crystal & case & functional & remark & quadrupole coupling C_Q of ¹¹⁵In [MHz] & field-gradient asymmetry η \\
\hline
reduced-density amorphous InGaZnO$_4$ (ρ = 4.75 g cm⁻³) & In atom (bonded to 5 O; 3.85 Å from the defect) at an O vacancy holding one H (charge +1; as H on metal; the missing O was bonded to 2 Ga and 1 Zn; nearest metals Zn at 2.0 Å, Ga at 2.5 Å, Ga at 3.3 Å, In at 3.6 Å and In at 3.7 Å) & DFT-r2SCAN & such values missed their lab check, which had only other elements; a learned potential made the glass; includes a lasting rearrangement of the glass & 209 & 0.80 \\